Task: estimate the DFT-LDA result for SrCaAsBr in P4/mmm.
Answer: cell volume per atom 27.1 Å3/atom

Q: What does DFT (PBE) give for HfSe<sub>2</sub>O<sub>6</sub> in P2<sub>1</sub>/c (remark: doubtful)?
A: The harmonic mean of the directional hole effective masses is 4.425 m0.

Task: estimate the MACE-MPA-0 (machine-learned potential) result for BaSrZr<sub>2</sub>O<sub>6</sub> in Cmcm.
Answer: cell volume per atom 14.9 Å3/atom

Q: What does PET-OMat-S (machine-learned potential) give for IrRhAl<sub>2</sub> in P4/mmm?
A: The C<sub>44</sub> is 116.3 GPa, the ν<sub>VRH</sub> is 0.293, the speed of sound (longitudinal, polycrystalline) is 5.658 km s⁻¹, the transverse wave speed c<sub>T</sub> in a polycrystalline solid is 3.063 km s⁻¹ and the Debye characteristic temperature from elastic data is 426.4 K.